Calculated properties

We ran r2SCAN on tetragonal Pd14AlSn (P4/mmm) and found that its Bader partial charge averaged over Pd sites is -0.20 e, its Bader partial charge averaged over Al sites is 1.78 e and its Bader partial charge averaged over Sn sites is 0.96 e.

When CuMnRhO6 (C2/c) is calculated with r²SCAN+U, the Bader partial charge averaged over Cu sites is 1.36 e, the Bader partial charge averaged over Mn sites is 2.02 e, the Bader partial charge averaged over Rh sites is 1.90 e and the Bader partial charge averaged over O sites is -0.88 e.

We ran r²SCAN+rVV10 on monoclinic NaCuScTe3 (P21/m) and found that its Bader partial charge averaged over Na sites is 0.86 e, its Bader partial charge averaged over Cu sites is 0.17 e, its Bader partial charge averaged over Sc sites is 1.67 e and its Bader partial charge averaged over Te sites is -0.90 e.

We ran r²SCAN+rVV10 on C26H18Br2Cl2CuN4O6S2 (P-1) and found that its Bader partial charge averaged over N sites is -0.86 e, its Bader partial charge averaged over H sites is 0.14 e, its Bader partial charge averaged over Cu sites is 1.14 e, its Bader partial charge averaged over C sites is 0.09 e, its Bader partial charge averaged over O sites is -1.32 e and its Bader partial charge averaged over S sites is 3.00 e.

We ran r²SCAN+rVV10 on monoclinic InICl2 (C2/m) and found that its Bader partial charge averaged over In sites is 1.56 e, its Bader partial charge averaged over I sites is -0.35 e and its Bader partial charge averaged over Cl sites is -0.61 e.

When orthorhombic Mg3TaRh4 (Pmmm) is calculated with r2SCAN, the Bader partial charge averaged over Mg sites is 1.59 e, the Bader partial charge averaged over Ta sites is 1.41 e and the Bader partial charge averaged over Rh sites is -1.54 e.

When tetragonal Cs2CdSnF6 (P4/mmm) is calculated with r2SCAN, the Bader partial charge averaged over Cs sites is 0.91 e, the Bader partial charge averaged over Cd sites is 1.48 e, the Bader partial charge averaged over Sn sites is 1.66 e and the Bader partial charge averaged over F sites is -0.83 e.

When triclinic Hg2ReO5 (P-1) is calculated with r²SCAN+rVV10, the Bader partial charge averaged over Hg sites is 0.89 e, the Bader partial charge averaged over Re sites is 2.92 e and the Bader partial charge averaged over O sites is -0.94 e.

When tetragonal Pd2Te (I4/mmm) is calculated with r2SCAN, the Bader partial charge averaged over Pd sites is -0.11 e and the Bader partial charge averaged over Te sites is 0.22 e.

We ran r²SCAN+U on cubic LaMnO3 and found that its Bader partial charge averaged over La sites is 2.17 e, its Bader partial charge averaged over Mn sites is 1.80 e and its Bader partial charge averaged over O sites is -1.32 e.

When AgHg2BS4 (Pmn21) is calculated with r2SCAN, the Bader partial charge averaged over Ag sites is 0.44 e, the Bader partial charge averaged over Hg sites is 0.60 e, the Bader partial charge averaged over B sites is 1.63 e and the Bader partial charge averaged over S sites is -0.82 e.

When monoclinic PtCuAu3 (C2/c) is calculated with r2SCAN, the Bader partial charge averaged over Pt sites is -0.21 e, the Bader partial charge averaged over Cu sites is 0.45 e and the Bader partial charge averaged over Au sites is -0.08 e.